First-principles data

Calculations on the gas-phase dissociation MoCl3(OiPr) → MoCl3 + OiPr with ωB97M-V//ωB97X-D3(BJ) (remark: not checked against measurements) yield a 0 K bond dissociation energy of 3.34 eV. Calculations on substitutional N at the O site in low-density amorphous InGaZnO4 (ρ = 5.53 g/cm³) (oxygen site, nearest neighbors in the defect-free cell: Ga 1.83 Å, Zn 1.98 Å, In 2.16 Å, Zn 2.49 Å) with HISS (remark: a learned potential made the glass; not checked against measurements, and a related check on crystals missed; a single hole may be bound too weakly; one site in one model) yield a (1+/0) thermodynamic transition level below the conduction band edge of 2.04 eV, a (0/1-) thermodynamic transition level below the conduction band edge of 0.84 eV, a (1+/0) thermodynamic transition level above the valence band edge of 1.40 eV and a (0/1-) thermodynamic transition level above the valence band edge of 2.61 eV. With r2SCAN + Boltzmann transport with a constant mean free path, we obtain for BaPd2P4 in I4/mmm (r2SCAN structure) (remark: this method missed its lab check) a low-field Hall coefficient R_0 for H ∥ a at T = 295 K of 11.0 ×10⁻¹⁰ m³/C, an ordinary part of the weak-field Hall coefficient at 295 K for H//c (R_H < 0 if electron-like) of 17.7 ×10⁻¹⁰ m³/C and an ordinary R_H at 295 K (low-field limit, directional average, negative if electron-like) of 13.2 ×10⁻¹⁰ m³/C. With HSE06 on r2SCAN geometries, we obtain for an In atom (neighbours O at 2.01, 2.08, 2.18, 2.23 and 2.24 Å; nearest metal Zn at 2.93 Å; 5.02 Å from the defect) at an O vacancy (charge +1; the missing O was bonded to 1 In, 1 Ga and 2 Zn; nearest metals Zn at 1.8 Å, Zn at 1.8 Å, In at 2.6 Å, Ga at 2.9 Å and Zn at 3.5 Å) in amorphous mixed oxide of indium, gallium and zinc in the atomic proportions 5:1:6 (remark: a learned potential made the glass; it may ionize in a larger cell; this form is never the stable one in HSE06) a spin-up minus spin-down s-electron count in the atomic PAW sphere of 0.003 electrons, a p-orbital spin population in the atom's PAW sphere of 0.002 electrons and a d spin density integrated over the atom's PAW sphere of 0.000 electrons. Calculations on BaNi2P4 in Immm (r2SCAN structure, axes a < b < c) with LAK + Boltzmann transport with a constant mean free path (remark: the same calculation in r2SCAN missed its lab check) yield an effective carrier density derived from the magnitude of the averaged Hall coefficient at 295 K of 1.30 ×10²² cm⁻³ and a Hall mobility at 295 K normalized to a 1 nm mean free path of 1.99 cm² V⁻¹ s⁻¹. Calculations on F on O's site in amorphous In-Ga-Zn oxide (In:Ga:Zn = 1:4:1) (at an O site originally bonded to Ga at 1.83 Å, Ga at 1.92 Å, Ga at 2.15 Å) with DD-PBE0 (remark: a learned potential made the glass; not checked against measurements; one site in one model) yield a reaction energy for filling the oxygen vacancy with ½F2 (charge state 0 → +1, Fermi level at the CBM, negative if favorable) of -3.60 eV and a reaction energy for filling the oxygen vacancy with ½F2 (charge state +2 → +1, Fermi level at the CBM, negative if favorable) of -4.87 eV. Calculations on gaseous SiCl3(O2CH) (name: trichloro(formato)silane) with ωB97X-D3(BJ) yield a ZPE of 0.828 eV, a lowest harmonic vibrational frequency of 76 1/cm and a highest harmonic vibrational frequency of 3098 1/cm. Calculations on gaseous Mo(acac) (name: (acetylacetonato)molybdenum) with ωB97M-V without VV10//ωB97X-D3(BJ) (remark: not checked against measurements; a ground state's spin is unsure) yield an average static electronic dipole polarizability of 24.1 Å³. With PBEsol, we obtain for the band of the symmetric C-H stretch of CH2 bonded to two C (mixed with the symmetric C-H stretch of CH3 bonded to C; one mode per cell) at the reacting site after the step N-H* + Si(nPr)Cl3 → N-Si(nPr)Cl2* + HCl on β-Si3N4(0001) with 6.0 NH2/nm² and 6.0 NH/nm² (supercell cross-section 1.5 nm²) (remark: the product may have lower forms) a ⟨d⟩ of the stretching bonds of 1.107 Å. Calculations on ring-closed CH(SiI3)CHCHCHCH adsorbed on the silicon-terminated (10-12) face of NbSi2 with rev-vdW-DF2 yield a closest I(ads)–Nb(surf) contact of 3.08 Å, a closest C(ads)–Si(surf) contact of 1.95 Å, a closest C(ads)–Nb(surf) contact of 2.55 Å, a longest iodine-silicon bond length in the adsorbate of 2.59 Å, an internal Si-C bond length of the adsorbate of 1.87 Å and a largest C-C bond length inside the adsorbate of 1.56 Å. Calculations on the band of the rock of CH3 bonded to C (mixed with the wag of CH2 bonded to C and Si; one mode per cell) at the reacting site after the step O-H* + Si(nPr)(OMe)3 → O-Si(nPr)(OMe)2* + MeOH on (101) surface of α-cristobalite SiO2 with 4.9 Q³ silanols/nm² (supercell cross-section 1.6 nm²) with r2SCAN+rVV10 (remark: such values missed their lab check in r2SCAN+rVV10; the product may have lower forms) yield a wave number (harmonic) of 1039 1/cm. With LAK + Landauer transport, we obtain for the (20-21) twinning boundary in the WC-type phase of MoP (remark: the same calculation in r2SCAN missed its lab check on pure metals' clean boundaries) a RA of 1.82 fΩ m², a mean electron reflectivity of 53.0 % and a G/A (Landauer) of 0.2914 ×10¹⁵ S/m². With RPBE, we obtain for Cu3Au-type ZrIr3 (remark: not checked against measurements) a spin-summed Fermi surface area of 37.1 Å⁻², a Fermi velocity averaged over the Fermi surface of 5.98 ×10⁵ m/s and a density of states at the Fermi level of 0.755 states/(eV atom). Calculations on the reactant complex of the gas-phase silylation Cu(Me-amd) + Si2H6 → Cu(SiH3) + SiH3N(C(CH3)(NCH3))(CH3) (singlet; Me-amd: N,N'-dimethylacetamidinate) with PBE0-D3(BJ)//ωB97X-D3(BJ) (remark: not checked against measurements) yield a relative enthalpy at 298 K (vs. separated reactants) of -111.9 kJ/mol. Calculations on the reaction MoCl5 → MoCl4* + Cl* at a full inhibitor layer of ethanol (bound by EtOH → C2H5O* + ½ H2; 5.7 per nm²), less one molecule per cell, on bare Ru(0001) (1.57 nm² cell, gas at 10 Pa) with transition-state theory on r2SCAN+rVV10 (remark: not checked against measurements; an unconfirmed saddle; the inhibitors move aside, over an unknown barrier; with estimated vibrations) yield an Arrhenius E_a of the reaction from the adsorbed state at 400 °C of 0.51 eV, a log10 of the pre-exponential factor for the reaction from the adsorbed state in s⁻¹ at 400 °C of 13.2, a log10 of the forward rate constant from the adsorbed state (s⁻¹) at 400 °C of 9.4, a log10 of the backward rate constant (s⁻¹) at 400 °C of 12.2 and a log10 of the site-normalized forward reaction rate in s⁻¹ at 400 °C, treating the reaction as irreversible of 4.1. With CCSD(T)//ωB97X-D3(BJ), we obtain for the abstraction reaction SiHCl3 + CH3 → SiCl3 + CH4 in the gas phase (remark: the same calculation in ωB97M-V missed its lab check on activation energies) a ΔH‡(298 K) relative to separated reactants on the doublet surface of 28.6 kJ/mol. With r2SCAN, we obtain for the 11 O atoms (those within 4 Å of the defect) at an O vacancy (charge 0; the missing O was bonded to 3 Ga; nearest metals Ga at 1.5 Å, Ga at 1.7 Å, Ga at 2.5 Å, In at 3.0 Å and Ga at 3.3 Å) in amorphous In-Ga oxide (In:Ga = 1:1) (remark: not checked against measurements; a learned potential made the glass) a mean initial-state ΔE_B(O 1s) relative to the same atoms with no defect of 0.05 eV. With HSE06, we obtain for Ag at a substitutional site (AgC) in cubic diamond (carbon) a maximum stable charge state, q_max of 2 e and a lowest thermodynamically stable charge state of -2 e. Calculations on a vacuum-separated HfO2 (111) slab containing 8 cation planes and constructed from the non-centrosymmetric orthorhombic structure (space group Pca2_1) (c-axis polarization, 45 Å² cell, 4 H2O added to each surface, 1 H⁺ relocated from the positively poled to the negatively poled surface) with PBEsol on r2SCAN+rVV10 geometries (remark: not checked against measurements) yield a surface energy (mean of both faces, relative to the crystal and free H2O at 0 K) of -0.41 J/m^2, a total energy referenced to the bulk monoclinic (P21/c) crystal and isolated H2O molecules at T = 0 K of -12.5 meV per cation, a polymorph energy of the bulk from which the slab was cut, measured from the monoclinic (P21/c) bulk of 60.0 meV per cation and a reaction energy per cell of the bare film taking up H2O (negative when exothermic) of -10.910 eV. Calculations on In,Nb-codoped polar orthorhombic Hf0.5Zr0.5O2 (Pca2₁) with 12.5% In and 12.5% Nb on the cation sites (stress-free cell, one SQS of composition Hf12Zr12In4Nb4O64, uniform +P to -P reversal, polar ↔ spacer layers) with LDA (remark: not checked against measurements; another path to the same state is lower) yield a barrier height for polarization switching of 99.9 meV per formula unit. With RPBE//r2SCAN+rVV10, we obtain for the reaction H2 → H* + H* (on the surface's metal atoms) on W(110) with a (2×1) overlayer of 0.5 ML O in threefold hollow sites (simulation cell cross-section 1.13 nm²) (remark: not checked against measurements) a reaction energy to the adsorbed products, relative to the separated reactants of -0.63 eV. With HSE06-D3//r2SCAN+rVV10, we obtain for XeF2/H:4H-SiC(0001), with each top-layer Si bonded to a single H (adsorbed without dissociation, 1.02/nm²) (remark: not checked against measurements; at best metastable, as a reacted form is lower in r2SCAN+rVV10) a binding energy to the surface (negative if bound) of -0.26 eV. With CCSD(T)//ωB97X-D3(BJ), we obtain for dissociative ionization of gas-phase HfCl(NH2)2 by electron impact to give Hf(NH2)2⁺ + Cl + 2e⁻ (remark: not checked against measurements) a thermochemical threshold at 0 K of 11.54 eV. With r2SCAN ΔSCF on r2SCAN+rVV10 geometries, we obtain for a C atom (bonded to 2 N, and to Si of the surface) of intact adsorbed 1,3-dimethylimidazol-2-ylidene on H/Si0.5Ge0.5(100)-(2×1) with two H per dimer, one on each atom (θ = 0.82 nm⁻²) (remark: not checked against measurements; one random arrangement of the alloy; at best metastable, as a reacted form is lower; a bond of the surface opens) an initial-state part of the C 1s shift (relative to C bonded to 2 N in gaseous IMe) of 3.79 eV.